DFT results

compound & symmetry & system & lab value & theory & remark & result \\
\hline
Cd2ZnCl6 & P-3m1 & +1.5% uniaxial strain along [11-20] & - & PBE+D3(BJ) & doubtful & hole mass (harmonic mean over directions) 1.780 m_e \\
Si5GeP8 & Pm & - & - & PBE & - & density of states within about 0.4 eV of the Fermi level 0.134 states/eV per atom \\
NbC & Fm-3m & on the lattice of HfC & unstrained NbC (Fm-3m): bulk modulus = 296 GPa & LDA & doubtful & bulk modulus 214 GPa \\
Al$_2$B$_4$N$_5$As & #156 & - & - & PBEsol+D3(BJ) & - & density of states within about 0.4 eV of the Fermi level 0.152 states/eV per atom \\